Compound  Symmetry  System  Functional  Magnetic moment on the In atom [Bohr magnetons]
Co  Fm-3m  solute In on the (111) surface, unreconstructed, with the B step (close-packed, with a triangular microfacet), on the vicinal (332) surface with terraces 11.3 Å wide, one In per 7.3 Å of step, with In as an adatom on the terrace, in an hcp hollow  PBEsol  0.1